an N vacancy with added F near the interface of pseudomorphic Al0.25Ga0.75N on GaN(0001) (1.6 Å into the GaN from its (0001) gallium-face interface with Al0.25Ga0.75N (interface 1)) was studied in HSE06 (remark: one site in one model; not checked against measurements), where its binding energy (positive if bound) relative to interstitial F 5.1 Å into the GaN (Fermi level at the VBM of GaN) equals 3.76 eV, its binding energy (positive if bound) relative to interstitial F 5.1 Å into the GaN (Fermi level at mid-gap of GaN) equals 4.73 eV and its binding energy (positive if bound) relative to interstitial F 5.1 Å into the GaN (Fermi level at the CBM of GaN) equals 2.40 eV.